First-principles data

- gas-phase silylation reaction Si(CH3)4 + SiH4 → CH3Si(CH3)2SiH3 + CH4: CCSD(T)//ωB97X-D3(BJ) (remark: not checked against measurements) ΔH‡ (298 K, singlet path, vs. separated reactants) 334.9 kJ/mol
- gas-phase reaction SiH2I2 + N2H4 → SiHI2NHNH2 + H2: r²SCAN-D4//ωB97X-D3(BJ) (remark: the same calculation in ωB97M-V missed its lab check on activation energies) ΔH‡ (298 K, singlet path, vs. separated reactants) 106.8 kJ/mol
- gas-phase reaction BiH2(OH) → BiH + H2O: ωB97M(2)//PBE0-D3(BJ) (remark: not checked against measurements; the products need a change of spin) single-step barrier height in enthalpy at 298 K 156.3 kJ/mol
- the gas-phase reaction Al(Me-amd)I2 → Al(CH3)I2 + CH3NCNCH3, Me-amd: N,N'-dimethylacetamidinate: ωB97M-V//PBE0-D3(BJ) (remark: this method missed its lab check on main-group barriers; the saddle lies below the separated products; a bond opens before this saddle, over an unknown barrier) activation enthalpy of an individual reaction step at 298 K 257.9 kJ/mol
- gas-phase reaction WCp2H2 + NH3 → WCp2H(NH2) + H2: ωB97M-V//PBE0-D3(BJ) (remark: not checked against measurements; the barrier from the reactants' complex may be much higher) enthalpy of activation, ΔH‡, at T = 298 K for a single step, with separated reactants as the zero of enthalpy 258.7 kJ/mol, Gibbs free energy of activation at 298 K and 1 bar (one step, relative to separated reactants) 300 kJ/mol, Gibbs free energy of activation at 500 K and 1 bar (one step, relative to separated reactants) 329 kJ/mol, Gibbs free energy of activation at 700 K and 1 bar (one step, relative to separated reactants) 356 kJ/mol
- gas-phase reaction Pt(CH3)2(CO)2 → Pt(CO)2 + C2H6: ωB97M-V//PBE0-D3(BJ) (remark: this method missed its lab check on main-group barriers) activation enthalpy of an individual reaction step at 298 K 191.6 kJ/mol
- gas-phase ligand exchange Pt(MeCp)(CH3)3 + SiH2Cl2 → Pt(MeCp)(CH3)2Cl + SiH2ClCH3: r²SCAN-D4//ωB97X-D3(BJ) (remark: not checked against measurements; part of the path wasn't followed, so the barrier may be higher) ΔH‡ (298 K, singlet path, vs. separated reactants) 153.3 kJ/mol
- gas-phase reaction Hf(OMe)4 + H2S → Hf(OMe)3(SH) + MeOH: ωB97M-V//PBE0-D3(BJ) (remark: not checked against measurements; the saddle lies below the separated products; the barrier from the reactants' complex may be much higher) enthalpy of activation, ΔH‡, at T = 298 K for a single step, with separated reactants as the zero of enthalpy 14.0 kJ/mol, Gibbs free energy of activation at 298 K and 1 bar (one step, relative to separated reactants) 57 kJ/mol, Gibbs free energy of activation at 500 K and 1 bar (one step, relative to separated reactants) 85 kJ/mol, Gibbs free energy of activation at 700 K and 1 bar (one step, relative to separated reactants) 112 kJ/mol